First-principles data

At the PBE0-D3(BJ)//ωB97X-D3(BJ) level, gas-phase silyl group transfer between Rh(CH2CHCH2)3 and SiH4 producing Rh(CH2CHCH2)2(SiH3) and CH3CHCH2 (remark: not checked against measurements) shows an enthalpy change from reactants to products at 298 K of -55.7 kJ mol⁻¹.
According to ωB97M-V//ωB97X-D3(BJ), the bimolecular gas-phase exchange WOCl4 + AlI3 → WOCl3I + AlClI2 (remark: not checked against measurements) has an enthalpy change from reactants to products at 298 K of 0.1 kJ mol⁻¹, a Gibbs free energy change for the reaction at 100 °C and 1 bar of -8.7 kJ mol⁻¹, a Gibbs free energy change for the reaction at 200 °C and 1 bar of -11.1 kJ mol⁻¹, a Gibbs free energy change for the reaction at 300 °C and 1 bar of -13.6 kJ mol⁻¹ and a Gibbs free energy change for the reaction at 400 °C and 1 bar of -16.1 kJ mol⁻¹.
At the PBE0-D3(BJ)//ωB97X-D3(BJ) level, the protonolysis channel of the gas-phase NbF5 + (CH3)3CNH2 reaction leading to Nb((CH3)3CNH)F4 + HF (remark: the same calculation in ωB97M-V missed its lab check on transition metals' reaction enthalpies) shows an enthalpy change from reactants to products at 298 K of 43.0 kJ mol⁻¹.
According to rev-vdW-DF2//PBE0-D3(BJ), the gas-phase reaction Al(iPr-amd)Cl2 → Al(CH3)Cl2 + CH3CH(CH3)NC(CH3)NCHCH3 (iPr-amd: N,N'-diisopropylacetamidinate) (remark: not checked against measurements) has a molar enthalpy of reaction at 298 K of 268.5 kJ mol⁻¹.
At the CCSD(T)//PBE0-D3(BJ) level, the gas-phase reaction Li(OEt) → LiH + MeCHO (remark: not checked against measurements) shows a reaction enthalpy change, ΔH_rxn (298 K) of 209.4 kJ mol⁻¹.
According to r2SCAN-D4//PBE0-D3(BJ), the gas-phase reaction PEt3 + H2O → PEt2(OH) + C2H6 (remark: not checked against measurements) has a reaction enthalpy change, ΔH_rxn (298 K) of -42.4 kJ mol⁻¹.
According to optB88-vdW//PBE0-D3(BJ), the gas-phase reaction SiCl3OCH(CH2N(CH3)2)(CH3) → CH3N(CH2)CH3 + SiCl3OCHCH3 (remark: not checked against measurements) has a molar enthalpy of reaction at 298 K of 314.5 kJ mol⁻¹.
According to ωB97M(2)//PBE0-D3(BJ), the gas-phase reaction Ir(acac)(cod) → Ir(acac) + cod (acac: acetylacetonate, cod: 1,5-cyclooctadiene) (remark: not checked against measurements) has a molar enthalpy of reaction at 298 K of 515.3 kJ mol⁻¹.
According to r2SCAN-D4//ωB97X-D3(BJ), IrH(CO)4 + SiH2 → Ir(SiH3)(CO)4 (insertion, gas phase) (remark: the same calculation in ωB97M-V missed its lab check on transition metals' reaction enthalpies) has an enthalpy change from reactants to products at 298 K of -283.7 kJ mol⁻¹.
At the PBE0-D3(BJ) level, the gas-phase reaction PH2(SiMe3) → PH + SiHMe3 (remark: not checked against measurements) shows a reaction enthalpy change, ΔH_rxn (298 K) of 249.4 kJ mol⁻¹ and a molar reaction entropy Δ_rS_m at 298 K and 1 bar of 136 J/(mol K).
According to ωB97M-V//ωB97X-D3(BJ), the gas-phase reaction C6H5NH2 + SiCl(OSiH3)3 → HCl + Si(OSiH3)3(NHC6H5) (second reactant: a molecular model of a chloride; surface modeled: silica) (remark: not checked against measurements) has an enthalpy change from reactants to products at 298 K of 20.3 kJ mol⁻¹, a Gibbs free energy change for the reaction at 100 °C and 1 bar of 41.1 kJ mol⁻¹, a Gibbs free energy change for the reaction at 200 °C and 1 bar of 46.7 kJ mol⁻¹, a Gibbs free energy change for the reaction at 300 °C and 1 bar of 52.2 kJ mol⁻¹ and a Gibbs free energy change for the reaction at 400 °C and 1 bar of 57.6 kJ mol⁻¹.
At the PBE0-D3(BJ) level, the gas-phase reaction NiCp2 + H2 → NiCpH + CpH (remark: not checked against measurements) shows a reaction enthalpy change, ΔH_rxn (298 K) of 151.1 kJ mol⁻¹ and a molar reaction entropy Δ_rS_m at 298 K and 1 bar of 84 J/(mol K).